[r2SCAN meta-GGA] LaIn7Ga16N24 (space group Pm), (13-1) surface: E_surf = 1.61 J/m²
[r2SCAN meta-GGA] (1 0 0)-oriented Ir6ZnGa2Al3 surface (space group Immm) (remark: on (100), nearest to Al and Ir): dissociation barrier of adsorbed H2O (r2SCAN) = 0.54 eV, transition-state energy ETS for dissociative adsorption of H2O (r²SCAN) = -0.01 eV, final-state energy for H2O dissociation onto adjacent sites (r2SCAN) = -1.12 eV
[r2SCAN+rVV10] Cs3Pd4Sn2 (space group P-6): atomic volume = 39.1 A^3/atom
[RPA on RPBE's orbitals, for r2SCAN's lowest face] HfZrC2 (space group I41/amd): surface formation energy calculated within the random-phase approximation (RPA) = 2.06 J/m²
[r2SCAN meta-GGA] Be4SeS3 (space group Pmn21), (120) surface: E_surf = 0.58 J/m²
[r2SCAN meta-GGA] Nb3Ag (space group P4/nmm): atomic volume = 17.9 A^3/atom
[r2SCAN meta-GGA] ZrPtGa (space group P-62c): atomic volume = 17.6 A^3/atom
[r2SCAN meta-GGA] Ba3SnO5 (space group I4/mcm): density = 6.10 g cm⁻³, atomisation energy per atom = 5.13 eV per atom
[r2SCAN meta-GGA] Mg4Ta6Mo6InGeC9 (space group P1): net magnetic moment μ = 0.00 μB per atom
[r2SCAN meta-GGA] Zr2Re3Os (space group R-3): net magnetic moment μ = 0.00 μB per atom
[r2SCAN meta-GGA] ordered NiGa0.5Al0.5 (space group P-6m2): calculated band gap = 0.00 eV
[r2SCAN meta-GGA] KBa2SrRu2O9 (space group P63/mmc), (10-14) surface: E_surf = 0.65 J/m²
[r2SCAN meta-GGA] Cu3Ti2TaO8 (space group C2/m): atomic volume = 12.7 A^3/atom
[r2SCAN meta-GGA] Zr2SiPSe2 (space group P-4m2): atomic volume = 20.2 A^3/atom
[r2SCAN+rVV10] Tb6YTe8 (space group Fm-3m), interstitial H (remark: in a cell of 15 atoms): binding energy for single-H insertion = 0.01 eV, V(host + one H atom) − V(host) = 3.5 Å3
[r2SCAN meta-GGA] Be2GeSi5As4 (space group Cm): atomic volume = 19.6 A^3/atom